Simulation summary

Q: What does HSE06-D3(BJ)//r2SCAN+rVV10 give for the reaction ZrH2* + F* + SiH4(g) → ZrH3* + SiH3F(g) at a top Zr atom (originally bonded to 6 F) on (100)-oriented β-ZrF$_{4}$ surface (surface area of 1.54 nm² per cell) (remark: not checked against measurements)?
A: The reaction energy of the ligand's uptake is 0.98 eV.

Q: What does ωB97X-D3(BJ) give for gaseous ReOF4⁻ (singlet, anion of: tetrafluorooxorhenium)?
A: The Re-O distance is 1.660 Å, the Re-F distance (center to ligand) is 1.932 Å, the smallest F-Re-F angle is 83 degrees, the largest F-Re-F angle is 138 degrees and the F-Re-O angle is 111 degrees.

Q: What does scalar-relativistic r2SCAN give for the Mg + Cr system (two neutral atoms in free space) (for the lowest state found, signed by the polarity of the chromium end)?
A: The dipole moment (0.45 Å apart) is 3.98 D, the dipole moment (0.5 Å apart) is 3.50 D, the dipole moment (0.6 Å apart) is 2.55 D, the dipole moment (0.7 Å apart) is 1.52 D, the dipole moment (0.8 Å apart) is 0.18 D and the dipole moment (0.9 Å apart) is -0.58 D.

Q: What does PBE0-D3(BJ)//ωB97X-D3(BJ) give for gaseous MoFCl2 (name: dichlorofluoromolybdenum) (remark: not checked against measurements)?
A: The vertical ionization energy is 9.39 eV, the adiabatic ionization energy is 9.08 eV, the vertical electron affinity is 1.26 eV, the adiabatic electron affinity is 2.06 eV and the anion vertical detachment energy is 2.88 eV.

Task: estimate the HSE06-D3(BJ)//r2SCAN+rVV10 result for the etch step (*Si)(*SiF)SiF2 + HF(g) → (*SiF)SiF3 + *SiH (HF breaking the Si-Si back bond; once the site has reacted with 1 F2) on F-covered Si(110) with one adatom bound to each topmost Si (simulation cell of 1.25 nm²) (remark: not checked against measurements).
Answer: adsorption energy before reaction (negative if bound) -0.22 eV and reaction energy (from the separated reactants to the product) -1.84 eV

Q: What does r2SCAN meta-GGA give for F in the symmetric tilt Σ3(111)/[1-10] GB of fcc Rh (0.75 nm² per solute atom) (remark: not checked against measurements; the host has moments that may be an artifact)?
A: The free-surface segregation energy from a substitutional site in bulk Rh (negative if bound) (solute at its most stable site on either fracture surface) is -3.72 eV.

Task: estimate the HSE06 ΔSCF on r2SCAN geometries result for the S-O pair ($\mathrm{S_{O}}$–$\mathrm{O_{i}}$) in monoclinic hafnium oxide (charge -2, on the O site with 3 Hf at 2.04 to 2.14 Å, atom: Hf with 6 O at 2.11 to 2.19 Å and 1 S at 2.42 Å, 2.3 Å from the defect) (remark: such values missed their lab check, which had only other elements; the frozen core may make Hf's shifts 10 to 20% too large).
Answer: core-level Hf 4f binding-energy shift (relative to the perfect crystal) -0.53 eV

Q: What does ωB97M-V/C-PCM//B3LYP-D4 give for F⁻-mediated splitting of SiH(GeH$_{3}$)$_{2}$-GeH$_{3}$ (SiGe model cluster) at its Si–Ge bond under aqueous conditions (3 extra explicit H2O, [etchant] = 1 M, associative alternative to the lowest pathway found) (remark: this method missed its lab check; rough, as a constrained structure stands in for a saddle; ωB97M-V's barriers for Ge and SiGe are far above those from measured etch rates)?
A: The Gibbs energy barrier at 25 °C (largest rise from the reactants or any minimum reached first) is 86.0 kJ/mol.

Q: What does GGA-PBEsol give for the band of the symmetric C-H stretch of CH3 bonded to N (3 modes per cell) at the reacting site before the step O-H* + O-Hf(NEtMe)3* → (O)2Hf(NEtMe)2* + HNEtMe (earlier: Hf(NEtMe)4 binds at O-H and loses NEtMe as HNEtMe) on a-SiO$_{2}$ (4.1 OH/nm²) (in-plane cell area of 1.5 nm²) (remark: not checked against measurements; one small patch, and a learned potential made the glass)?
A: The infrared intensity (per cell, field normal to the surface) is 10 km/mol.

Task: estimate the rev-vdW-DF2//r2SCAN+rVV10 result for the reaction C2H5* + H* → C2H6(g) (recombinative desorption) at the two atoms of one dimer (In-C2H5 and P-H) on otherwise clean mixed-dimer InP(001)-(2×4) surface (A = 2.77 nm² per surface cell) (remark: r2SCAN+rVV10 missed its lab check on barriers; a higher saddle may lie on the way; the surface rearranged as it relaxed).
Answer: activation barrier 1.47 eV and reverse barrier (from the adsorbed products) 1.81 eV

Task: estimate the r2SCAN meta-GGA result for the coherent (111) twin boundary in gallium arsenide (#216) (twin of rotation type, equibiaxial in-plane tensile strain of 2%).
Answer: expansion normal to the fault 0.021 Å and step in an electron's potential energy across the fault (going towards the cation face) 0.006 eV

Task: estimate the HSE06 + Boltzmann transport with a constant mean free path result for Zr2Be17 (R-3m) (r2SCAN structure) (remark: the same calculation in r2SCAN missed its lab check).
Answer: ordinary weak-field Hall coefficient at 295 K (negative if electron-like) (field along a) 1.72 ×10⁻¹⁰ m³/C, ordinary weak-field Hall coefficient at 295 K (negative if electron-like) (field along c) 0.487 ×10⁻¹⁰ m³/C and ordinary weak-field Hall coefficient at 295 K (negative if electron-like) (averaged over directions) 1.31 ×10⁻¹⁰ m³/C

Task: estimate the transition-state theory on rev-vdW-DF2//r2SCAN+rVV10 result for butanal adsorbed on clean (001) surface of C54-type TiSi$_{2}$ (A = 1.57 nm² per cell) (remark: not checked against measurements; the adsorbed molecule has a nearly broken bond; the slab has a lower form).
Answer: Arrhenius activation energy of molecular desorption (250 °C) 2.20 eV, log10 of the rate constant of molecular desorption in s⁻¹ (150 °C) -7.4, log10 of the rate constant of molecular desorption in s⁻¹ (250 °C) -2.3, log10 of the rate constant of molecular desorption in s⁻¹ (350 °C) 1.0 and log10 of the rate constant of molecular desorption in s⁻¹ (450 °C) 3.5

Task: estimate the r2SCAN meta-GGA result for a free-standing 0.61 nm diameter [10-10] nanowire of Ru (P63/mmc) (10 atoms per repeat, 300 K, current along the wire) (remark: not checked against measurements; magnetic here, unlike the bulk, perhaps spuriously; functionals differ widely on its moments).
Answer: ballistic conductance (Fermi level shifted by -0.2 eV) 4.44 G₀, ballistic conductance (Fermi level shifted by -0.1 eV) 4.09 G₀, ballistic conductance (Fermi level shifted by +0.1 eV) 3.45 G₀ and ballistic conductance (Fermi level shifted by +0.2 eV) 3.70 G₀

Q: What does ωB97M-V//ωB97X-D3(BJ) give for the gas-phase dissociation CHCl2I⁻ (in loosely held pieces) → CHCl2 + I⁻ (remark: not checked against measurements)?
A: The dissociation energy at 0 K is 0.40 eV.

Q: What does CCSD(T)//ωB97X-D3(BJ) give for gaseous NiI2 (name: nickel diiodide) (remark: not checked against measurements; the ion may have a lower form)?
A: The adiabatic ionization energy (the cation is rearranged) is 9.44 eV.

Q: What does HISS give for an amorphous Al$_{2}$O$_{3}$/amorphous In$_{3}$GaZn$_{2}$O$_{8}$ heterostructure (the stack's interface 2) (remark: one small model of the interface; the same calculation in HSE06 missed its lab check)?
A: The valence band offset (VBM of amorphous In3GaZn2O8 less that of amorphous Al2O3) is 0.61 eV and the conduction band offset (CBM of amorphous Al2O3 less that of amorphous In3GaZn2O8) is 2.71 eV.

Task: estimate the r2SCAN+rVV10 result for a C atom (bonded to O and Mo; one of 6 alike) of intact adsorbed Mo(CO)6 on clean amorphous InGaZnO$_{4}$ surface (at a coverage of 0.86/nm²) (remark: one small patch, and a learned potential made the glass).
Answer: bond length C-O 1.14 Å, bond length C-Mo 2.07 Å and height above the adsorbate-free surface's top heavy atom 3.4 Å

Task: estimate the GGA-PBEsol result for a missing Sc atom ($\mathrm{v_{Sc}}$) in ScAl (#221) (remark: the same calculation in r2SCAN missed its lab check on diffusion in compounds).
Answer: effective formation energy (stoichiometric crystal at 300 °C) 0.78 eV

Task: estimate the r2SCAN+rVV10//rev-vdW-DF2 result for Pt(PF$_{3}$)$_{3}$* → Pt(PF$_{3}$)$_{2}$* + PF$_{3}$* over the Si-terminated (011) facet of PtSi (b < a < c) (remark: this method puts whole depositions too far uphill).
Answer: reaction energy (each species adsorbed separately) -0.52 eV

Task: estimate the PBEsol on rescaled r2SCAN geometries result for interstitial H in NiAl (Pm-3m) (under 1 bar of H2, if no compound forms) (remark: not checked against measurements).
Answer: log10 of the solubility in H atoms per host atom (100 °C) -10.5, log10 of the solubility in H atoms per host atom (400 °C) -7.2 and log10 of the solubility in H atoms per host atom (800 °C) -5.7

Task: estimate the r2SCAN meta-GGA result for an In atom (bonded to 5 O; to 6 O without the defect; 2.60 Å from the defect) at interstitial H (charge -1; as a hydroxyl; nearest metals In at 2.6 Å, In at 2.7 Å, In at 2.8 Å, In at 2.9 Å and In at 3.1 Å) in amorphous indium gallium oxide with an atomic In:Ga ratio of 3:1 (remark: not checked against measurements; a learned potential made the glass; it may ionize in a larger cell; metals trap two of the electrons, and in HSE06 such forms are almost never as stable as charge +1; without the cell's charged background, about 0.2 eV higher per unit of positive charge; with the core hole its sign may differ).
Answer: initial-state In 1s binding-energy shift (relative to its element's mean in the defect-free film) 0.22 eV and initial-state In 1s binding-energy shift (relative to the same atom without the defect) 0.18 eV

Task: estimate the r2SCAN+rVV10 result for polar orthorhombic (Pca21) Hf0.5Zr0.5O2 with Ti on 6.25% of the cation sites ((001) film at -1% biaxial strain, one quasi-random Hf15Zr15Ti2O64 cell, lowest unconstrained path found for polarization reversal in 32 formula units) (remark: not checked against measurements; the path passes a structure below both polar states).
Answer: switching barrier 33.4 meV per formula unit

Q: What does LDA on r2SCAN+rVV10 geometries give for (0001)-oriented wurtzite Al$_{0.67}$Sc$_{0.33}$N between short-circuited titanium-terminated TiN(111) electrodes (8 cation planes thick, ordered alloy with zigzag chains of the rarer cation, rock-salt TiN strained to fit the film, abrupt single-domain model, with 1/3 N removed for each outermost cation at its top interface, at the bottom electrode) (remark: the same calculation in r2SCAN+rVV10 missed its lab check; the electrode is strained by up to 5.6%; a band edge may be pinned at the Fermi level; includes any change in the interface's bonding)?
A: The change in the electron barrier on polarization switching (pointing away from the electrode minus toward it) is -1.04 eV.

Task: estimate the ωB97M-V//ωB97X-D3(BJ) result for the gas-phase dissociative ionization e⁻ + GeMe2I2 → GeMeI2 + CH3⁺ + 2 e⁻ (remark: not checked against measurements).
Answer: thermochemical threshold energy at 0 K 12.93 eV

Task: estimate the HSE06-D3(BJ)//r2SCAN+rVV10 result for the ligand transfer F* + SiCl(CH3)3 → Cl* + SiF(CH3)3, which hands Cl to a top La atom (originally bonded to 9 F) on LaF$_{3}$(0001) surface (surface area of 1.33 nm² per cell) (remark: not checked against measurements; includes a rearrangement after desorption).
Answer: desorption energy of the gaseous product -0.20 eV

Q: What does rev-vdW-DF2 give for Mo(NH3)Br3 adsorbed on Mo/N-terminated β-Mo2N(001) (remark: some starts fell apart, so it may be short-lived)?
A: The shortest bond from adsorbate Mo to surface Mo is 2.22 Å, the shortest bond from adsorbate Br to surface Mo is 2.65 Å, the longest Mo-Br bond length within the adsorbate is 2.64 Å, the Mo-N bond length within the adsorbate is 2.23 Å and the N-H bond length within the adsorbate is 1.03 Å.

Q: What does B2GP-PLYP-D3(BJ)//ωB97X-D3(BJ) give for gaseous Sb(CF3) (name: (trifluoromethyl)antimony) (remark: not checked against measurements)?
A: The vertical ionization energy is 9.03 eV, the adiabatic ionization energy is 9.04 eV, the vertical electron affinity is 1.68 eV, the adiabatic electron affinity is 1.78 eV and the anion vertical detachment energy is 1.85 eV.

Q: What does optB88-vdW//r2SCAN+rVV10 give for the reaction [C4H12NSi]H* + Hf(NMe2)4 → [C4H12NSi]Hf(NMe2)3* + HNMe2 (Hf(NMe2)4 = tetrakis(dimethylamido)hafnium) at a full inhibitor layer of bis(dimethylamino)dimethylsilane (bound by SiMe2(NMe2)2 + 2 H* → SiC4H13N* + C2H7N; 2.0 per nm²) on model native oxide of W: a-WO$_{3}$, 4.1 OH nm⁻² (A = 1.46 nm² per cell) (remark: not checked against measurements; a structure isn't fully relaxed; from a constrained structure, not a true saddle; one patch of a glass that a learned potential made; the reference layer relaxed to a lower form)?
A: The activation barrier (from the adsorbed state) is 1.34 eV.

Q: What does r2SCAN+rVV10 give for a parallel-plate capacitor of wurtzite-type GaN(0001) with both Pd(111) plates grounded (thickness 8 cation planes, fcc-Pd strained in plane to the ferroelectric, atomically sharp interfaces, monodomain, plane index increasing along P) (remark: not checked against measurements)?
A: The density of states at the Fermi level in cation plane 7 is 0.017 per eV per cation and the density of states at the Fermi level in cation plane 8 is 0.033 per eV per cation.

Q: What does LDA + Kubo-Greenwood on PBEsol geometries give for randomly distributed substitutional Ti on Si sites in pentatitanium trisilicide (#193) (mean over directions with stationary atoms, defect-to-lattice-site ratio 6.2:100, or 17% of the silicon positions) (remark: not checked against measurements; may be somewhat high, as the method gives the perfect crystal a resistivity too; the host has few or slow carriers, so it may be off severalfold)?
A: The residual resistivity is 168 μΩ cm and the residual resistivity per defect concentration is 27 μΩ cm per % of sites.

Q: What does ωB97X-D3(BJ) give for gaseous AgCl(N2)⁻ (doublet, in loosely held pieces, anion of: chloro(dinitrogen)silver)?
A: The Hirshfeld charge on the Ag atom is -0.36 e, the Hirshfeld charge on the Cl atom is -0.60 e, the Hirshfeld spin population on the Ag atom is 0.92 and the Hirshfeld spin population on the Cl atom is 0.07.